{"compound": "tetragonal Ti4MoCo3(1 1 0) slab", "space_group": "P4/mmm", "system": "t_film = 4.3 Å", "method": "vdW-DF-C09", "work function [eV]": 3.91}
{"compound": "cubic TaCo2Al(1 1 0) slab", "space_group": "Fm-3m", "system": "t_film = 8.3 Å", "method": "HSE06 hybrid DFT", "remark": "doubtful", "work function [eV]": 4.78}
{"compound": "tetragonal La3V2N6(1 0 1) slab", "space_group": "I4/mmm", "system": "t_film = 11.4 Å", "method": "HSE06 hybrid DFT", "work function [eV]": 2.87}
{"compound": "La2InGa", "space_group": "P4/mmm", "system": "(110) surface, 5.4 Å film", "method": "r2SCAN meta-GGA", "work function [eV]": 2.83}
{"compound": "orthorhombic TaSi2C3(1 1 0) slab", "space_group": "Cmc21", "system": "t_film = 14.8 Å", "method": "DFT (PBEsol)", "work function [eV]": 3.45}
{"compound": "IrNiO4", "system": "(001) surface slab, thickness ≈ 10 Å, indices referred to the ordered cell, S substituted for the outermost O", "method": "DFT-LDA", "work function [eV]": 5.57}
{"compound": "rhombohedral VMo2C2(11-20) slab", "space_group": "R-3m", "system": "t_film = 7.4 Å", "method": "DFT-LDA", "work function [eV]": 4.49}
{"compound": "trigonal BaSrZn2SiSn(11-20) slab", "space_group": "P3m1", "system": "t_film = 6.7 Å", "method": "r2SCAN+SOC", "work function [eV]": 3.48}
{"compound": "tetragonal Ir2Zn2B(1 0 0) slab", "space_group": "P4/mbm", "system": "t_film = 8.5 Å", "method": "DFT-LDA", "work function [eV]": 4.24}
{"compound": "orthorhombic Pd4Au3(0 1 0) slab", "space_group": "Immm", "system": "t_film = 9.9 Å", "method": "r2SCAN+D3(BJ)-ATM", "work function [eV]": 5.18}
{"compound": "tetragonal Ag3Cu7(1 1 0) slab", "space_group": "P4mm", "system": "t_film = 5.8 Å", "method": "r2SCAN meta-GGA", "work function [eV]": 4.53}
{"compound": "monoclinic Y2Rh2Zn(1 0 0) slab", "space_group": "C2/c", "system": "t_film = 19.1 Å", "method": "r2SCAN meta-GGA", "work function [eV]": 3.34}
{"compound": "orthorhombic TiVGe(0 0 1) slab", "space_group": "Pnma", "system": "t_film = 8.0 Å", "method": "DFT (PBEsol)", "work function [eV]": 4.35}
{"compound": "orthorhombic RhSn4(1 1 0) slab", "space_group": "Ccce", "system": "t_film = 8.3 Å", "method": "HSE06 hybrid DFT", "work function [eV]": 4.35}
{"compound": "hexagonal Mo3Ru5(11-20) slab", "space_group": "P-6m2", "system": "t_film = 6.8 Å", "method": "r2SCAN+D3(BJ)", "work function [eV]": 4.21}
{"compound": "tetragonal YPd2Si2(1 0 0) slab", "space_group": "I4/mmm", "system": "t_film = 6.1 Å", "method": "DFT (PBEsol)", "work function [eV]": 4.29}
{"compound": "RuZn3", "system": "(100) film, about 7 Å thick, with Li for the outermost Zn", "method": "DFT (PBEsol)", "work function [eV]": 3.55}
{"compound": "SrCaAu2Zn2", "space_group": "P-3m1", "system": "(11-20) surface, 6.8 Å film", "method": "DFT (PBEsol)", "work function [eV]": 3.37}
{"compound": "TiHf2NbO8", "space_group": "Cmmm", "system": "(010) surface, 10.2 Å film", "method": "DFT (PBEsol)", "work function [eV]": 3.87}
{"compound": "RuIr3", "space_group": "Pm-3m", "system": "(111) surface, 4.4 Å film", "method": "r2SCAN meta-GGA", "work function [eV]": 5.35}
{"compound": "orthorhombic Ca3Zn(1 0 0) slab", "space_group": "Pnma", "system": "t_film = 11.8 Å", "method": "HSE06 hybrid DFT", "work function [eV]": 2.78}
{"compound": "trigonal Sc3As2S(10-10) slab", "space_group": "P-3m1", "system": "t_film = 9.8 Å", "method": "r2SCAN meta-GGA", "work function [eV]": 3.90}
{"compound": "MgRuO4", "space_group": "P2/c", "system": "(001) surface, 7.6 Å film", "method": "BEEF-vdW", "remark": "doubtful", "work function [eV]": 6.12}
{"compound": "orthorhombic Co3NiCu3(0 1 0) slab", "space_group": "Imm2", "system": "t_film = 5.2 Å", "method": "r2SCAN meta-GGA", "work function [eV]": 4.55}